Computed values

Within HSE06+D3(BJ), a sheet of PtPdSe4 (space group C2/m, no. 12) (1-layer) (remark: doubtful: this k-mesh is coarse for a metal) is found to have an ionisation energy of 5.93 eV.